Computed values

| Compound | Symmetry | Case | Method | Remark | Result | measured |
|---|---|---|---|---|---|---|
| Zr2CN | P4/mmm | +1.5% uniaxial strain along [100] | vdW-DF-cx | - | DOS(EF) 0.245 states/eV per atom; avg. Fermi velocity vF 7.936 10⁵ m/s; energy difference ΔE with respect to the unstrained lattice 3.618 meV atom⁻¹; uniaxial stress (+ tensile, − compressive) 6.094 GPa | - |
| trigonal Ti4Al2CP | P-3m1 | - | GGA-PBE | - | DOS(EF) 0.572 states/eV per atom | - |
| hexagonal HfMoP | P-62m | - | GGA-PBE | - | DOS(EF) 0.388 states/eV per atom | - |
| hexagonal Gd2Au2GaP | P-6m2 | - | vdW-DF-cx+U | - | DOS(EF) 0.538 states/eV per atom; electron spin polarization in an energy window around EF 44.68 %; maximum site-projected spin moment 6.932 Bohr magnetons | - |
| rhombohedral Ge2Sn3Si3 | R3m | at 2 GPa | GGA-PBE | - | DOS(EF) 0.033 states/eV per atom | - |
| rhombohedral YV3O6 | R3 | - | RPBE | - | DOS(EF) 0.619 states/eV per atom; electron spin polarization in an energy window around EF 100 %; maximum site-projected spin moment 1.856 Bohr magnetons | - |
| trigonal Bi2SbSe3 | P-3m1 | lattice parameters set to Bi2SbTe3 values | GGA-PBE | doubtful | DOS(EF) 0.577 states/eV per atom | - |
| tetragonal Y2MnCoPb2 | P-4m2 | - | WC | - | DOS(EF) 0.722 states/eV per atom; electron spin polarization in an energy window around EF 28.26 %; maximum site-projected spin moment 3.393 Bohr magnetons | - |
| Mo | - | - | revPBE | - | DOS(EF) 0.600 states/eV per atom; avg. Fermi velocity vF 7.949 10⁵ m/s; arithmetic mean of the Voigt and Reuss shear moduli 119.9 GPa; Young's modulus (Voigt–Reuss–Hill average) 311.5 GPa; C11 457.4 GPa; C12 159.0 GPa | shear modulus 125 GPa (polycrystal, 293 K), Young's modulus 343 GPa (298 K, wire), C11 465 GPa (bcc, single crystal), C12 172.7 GPa (single crystal) |
| rhombohedral TlBPAs | R3m | ε_biax = -3% in the (11-20) plane, all other strains zero | GGA-PBEsol | - | DOS(EF) 0.136 states/eV per atom; energy difference ΔE with respect to the unstrained lattice 22.96 meV atom⁻¹; average in-plane stress (tensile positive) -6.735 GPa | - |
| trigonal Ta2NbC3 | P-3m1 | at 6 GPa | PW91 | - | DOS(EF) 0.283 states/eV per atom | - |
| hexagonal WP | P-6m2 | - | GGA-PBE | - | DOS(EF) 0.370 states/eV per atom; avg. Fermi velocity vF 6.984 10⁵ m/s | - |
| CdAuSb | P4/nmm | at 3 GPa | LDA | - | DOS(EF) 0.253 states/eV per atom | - |
| Au7Ag | Pmmm | +1.5% uniaxial strain along [001], other dimensions held | PW91 | - | DOS(EF) 0.299 states/eV per atom | - |
| hexagonal SnGe | P63mc | - | LDA | - | DOS(EF) 0.028 states/eV per atom; energy relative to zinc blende 14.65 meV atom⁻¹ | - |
| trigonal Al2NAs | P3m1 | lattice parameters set to Al2NP values | GGA-PBEsol | - | DOS(EF) 0.111 states/eV per atom | - |
| tetragonal CdGeS2 | I4/mcm | (001)-plane biaxial strain: +2.4% | optB88-vdW | - | DOS(EF) 0.394 states/eV per atom; energy difference ΔE with respect to the unstrained lattice 2.360 meV atom⁻¹; average in-plane stress (tensile positive) 0.568 GPa | - |
| ZrTiH4 | C2/m | -3% biaxial strain in the (001) plane | TPSS | - | DOS(EF) 0.301 states/eV per atom | - |
| hexagonal LaAgO2 | P-6m2 | ε_biax = -4.5% in the (0001) plane, all other strains zero | PBEsol+D3 | - | DOS(EF) 0.058 states/eV per atom | - |
| orthorhombic W2AlNi | Pmm2 | at 8 GPa | GGA-PBE | - | DOS(EF) 0.971 states/eV per atom; avg. Fermi velocity vF 2.650 10⁵ m/s | - |
| CuGaTi2Se6 | P4/mmm | - | LDA | doubtful | DOS(EF) 0.438 states/eV per atom | - |
| rhombohedral La2NiZnSe6 | R-3 | - | PBE+U | - | DOS(EF) 0.523 states/eV per atom | - |
| tetragonal BaSnO2Se | P4/mmm | lattice parameters set to BaSnO2S values | GGA-PBE | - | DOS(EF) 0.149 states/eV per atom | - |
| trigonal Cu2CdSnO4 | P-3m1 | at 5 GPa | r²SCAN | - | DOS(EF) 0.287 states/eV per atom; maximum site-projected spin moment 0.179 Bohr magnetons | - |
| NiAs-type RhBi | - | - | PBEsol+SOC | - | DOS(EF) 0.763 states/eV per atom; avg. Fermi velocity vF 5.378 10⁵ m/s | - |
| rhombohedral ScAuNAs | R3m | at 3 GPa | r²SCAN | - | DOS(EF) 0.558 states/eV per atom; avg. Fermi velocity vF 5.295 10⁵ m/s | - |
| TiWAl | P-6m2 | - | GGA-PBE | - | DOS(EF) 0.462 states/eV per atom; avg. Fermi velocity vF 4.909 10⁵ m/s | - |
| tetragonal NbW | I41/amd | - | LDA | - | DOS(EF) 0.646 states/eV per atom | - |
| cubic CaGa5 | F-43m | - | GGA-PBE | - | DOS(EF) 0.595 states/eV per atom | - |
| rhombohedral ZnSiPSb | R3m | - | PBEsol+D3(BJ) | - | DOS(EF) 0.533 states/eV per atom; avg. Fermi velocity vF 4.587 10⁵ m/s | - |
| tetragonal BaNi2As2 | I4/mmm | +2.25% biaxial strain in the (001) plane | LDA | - | DOS(EF) 0.708 states/eV per atom; energy difference ΔE with respect to the unstrained lattice 6.378 meV atom⁻¹; average in-plane stress (tensile positive) 2.265 GPa | - |
| cubic Ta2MoHg | Fm-3m | at 4 GPa | GGA-PBEsol | doubtful | DOS(EF) 0.255 states/eV per atom; avg. Fermi velocity vF 2.422 10⁵ m/s | - |